First-principles data

compound, space group, system, method, remark, result, lab value
CdAlSbTe, Pmn21, -, r2SCAN+rVV10, -, calculated density 5.11 g/cm3; energy relative to the most stable decomposition products 6 meV atom⁻¹; E_coh per atom 2.96 eV atom⁻¹, -
theta-CuGa2, P4/mmm, (100) surface, r2SCAN, -, surface energy σ 0.96 J/m2, -
Ga2Si2O7, P21/c, (100) surface, r2SCAN+rVV10, -, electron affinity (semilocal DFT) 4.43 eV; semilocal ionization energy 9.05 eV, -
AlGe₂La₂, "C2/c, monoclinic", (201̄) surface, RPBE, "on (20−1), next to Al, Ge and La", "E_ads(dissociated N₂, adjacent fragments, RPBE) -1.22 eV", -
Mn3Fe9Co, P1, (-121) surface, r2SCAN, -, surface energy σ 2.24 J/m2, -
Be₂MgP₂, "P3̄m1, trigonal", -, HSE06, -, calculated VBM–CBM gap 1.28 eV, -
Cu8GeS6, Pmn21, -, r2SCAN+rVV10, -, calculated density 5.52 g/cm3; energy relative to the most stable decomposition products 69 meV atom⁻¹; E_coh per atom 3.95 eV atom⁻¹, "density = 5.24 g/cm³ (α, experimental density)"
As₂CdSn₂, "R3̄m, rhombohedral", (011̄8) surface, r2SCAN+rVV10, -, surface energy σ 0.62 J/m2, -
CsAsSe3, P21, -, r2SCAN+rVV10, -, net spin moment 0.00 μB/atom, -
Cl₂Nd₂O₇Ta₂, "C2/m, monoclinic", -, r2SCAN, -, G 64 GPa; Young's modulus of elasticity 166 GPa, -
Zn2SnGeN4, Pc, -, "the study of doping limits (r2SCAN+rVV10, against HSE06's band edges)", -, "lowest Fermi level attainable by p-type doping, referenced to the VBM 0.91 eV; n-type dopability limit below the conduction-band minimum (CBM) -0.27 eV", -
SiSeS, P21/c, Cr on Si's site, "r2SCAN+rVV10, against HSE06's band edges", -, position of the defect's donor level below E_CBM 3.28 eV; acceptor charge transition level referenced to the VBM 1.86 eV; deepest defect level measured from the nearest band edge 1.84 eV, -